Simulation summary

MnPtCu2 (space group P4/mmm), at 5 GPa
functional: vdW-DF
net magnetic moment: 1.1 μB/atom

Mn3Co4Ga (space group P4/mmm)
functional: PBEsol+SOC
net magnetic moment: 1.5 μB/atom

Mn3GeSn2 (space group P6/mmm), FM ordering
functional: GGA-PBEsol
net magnetic moment: 1.1 μB/atom

MnFe2MgN (space group P4/mmm), -1% equibiaxial strain in (001)
functional: LDA+SOC
net magnetic moment: 0.6 μB/atom

Mn3FeHg2Al2 (space group Fmmm), on the lattice of Mn3FeZn2Al2
functional: GGA-PBEsol
net magnetic moment: 1.1 μB/atom

SrCaFeGeO6 (space group F-43m), lattice fixed to that of SrCaFeSnO6
functional: AM05
net magnetic moment: 0.4 μB/atom

Pt2Ni3 (space group I4/mmm), lattice fixed to that of Pt2Ag3
functional: r²SCAN
net magnetic moment: 0.7 μB/atom

Pr2Zr2O5S2 (space group I4/mmm), at 10 GPa
functional: HSE06
net magnetic moment: 0.4 μB/atom

URhIn (space group P-62m), (0001)-plane biaxial strain: +1.5%, cell clamped out of plane
functional: GGA-PBEsol
net magnetic moment: 0.6 μB/atom

Co5In2Ni (space group R3m)
functional: GGA-PBEsol
net magnetic moment: 1.0 μB/atom

NaFeHfTe4 (space group Cm)
functional: LDA
net magnetic moment: 0.2 μB/atom

B2 TiCo
functional: EV93
net magnetic moment: 0.4 μB/atom

V5MnFe4 (space group P4/mmm)
functional: rVV10
remark: doubtful
net magnetic moment: 0.3 μB/atom

Fe2Pd3Ni3 (space group Pmmm)
functional: LDA
net magnetic moment: 1.1 μB/atom

MnS (space group P63/mmc)
functional: GGA-PBEsol
remark: not the ground state
net magnetic moment: 1.0 μB/atom

Sn2FeTe2F2 (space group P-4m2)
functional: HSEsol
net magnetic moment: 0.0 μB/atom